Calculated properties

Cu6AlSn (Pmm2), neutral Al vacancy, 32-atom cell, from the pure elements | DFT-PBE (remark: doubtful: it includes the strain energy of another functional's geometry) | E_f: 2.25 eV
orthorhombic La1 Th3 Zn2 (Fmm2), neutral Zn-site vacancy, 24 atoms per supercell | DFT-r2SCAN | max. displacement of host atoms: 0.121 Å
zabuyelite (Li2CO3), (001) surface plane, 11.5 Å thick film | DFT-PBE | mean distance to the closest neighbouring atom: 1.497 Å | film thickness measured between the outermost atomic centers: 9.113 Å | shortest interatomic distance: 1.287 Å
Bi3SbTe6 (Cm), sheet, 1 layer | rVV10 | me*: 0.09 m₀
monoclinic Ga2 P1 Sb1 (Pm) | HSE06@PBE | computed band gap: 0.92 eV
tetragonal O2 Rh1 (P42/mnm), (110) surface plane, 9.5 Å thick film | DFT-r2SCAN | γ_surf: 1.49 J m-2
monoclinic Ag1 In1 Sn1 (Cm) | PET-OMat-S (machine-learned potential) | modulus of rigidity (Hill average): 6.31 GPa | Young's modulus E in the Hill approximation: 18.11 GPa | isotropic Poisson ratio (VRH): 0.436 | longitudinal sound velocity vl (polycrystalline): 2.653 km/s | polycrystalline transverse sound velocity: 0.896 km/s | Debye temperature (elastic): 105.1 K
tetragonal As1 Fe2 I1 (P4mm), 2D sheet, 2L | DFT (LDA) | average DOS within approximately ±0.2 eV of the Fermi level: 0.577 states/eV per atom | spin polarization near the Fermi level: 2.95 % | maximum spin magnetic moment on a single atom: 2.590 μB
orthorhombic Ge1 O4 Sn1 (Cmmm), (010) surface plane, 6.6 Å thick film | DFT-PBEsol | γ_surf: 0.97 J m-2
HfNb3C4 (R-3m), neutral Nb vacancy (site 1 of 2), 32-atom cell | DFT-r2SCAN | average DOS within approximately ±0.4 eV of the Fermi level: 0.280 states/eV per atom
rhombohedral C2 Ta1 Ti1 (R-3m), (10-10) surface plane, 5.4 Å thick film | DFT-PBEsol | WF: 4.26 eV
tetragonal Nb1 P1 (I41md), (110) surface plane, 3.5 Å thick film | DFT-PBEsol | mean distance to the closest neighbouring atom: 2.443 Å | film thickness measured between the outermost atomic centers: 2.767 Å | shortest interatomic distance: 2.423 Å
hexagonal Al3 Ni1 Pd2 Y3 (P-6) | r2SCAN+rVV10 | formation energy from the elements: -0.80 eV atom⁻¹
defect chalcopyrite ZnGa2Te4 (I-4), Si substituting for Ga (site 1 of 2), 1 in 10 | DFT-PBE (remark: doubtful) | substitution energy E_sub: 1.55 eV
monoclinic C1 N5 Ti6 (P2/m), P-for-N substitution (site 3 of 3), 10% P doping | BLYP | average DOS within approximately ±0.4 eV of the Fermi level: 0.393 states/eV per atom
rhombohedral Cd1 In1 O4 Sc1 (R3m) | DFT-PBE | computed band gap: 1.42 eV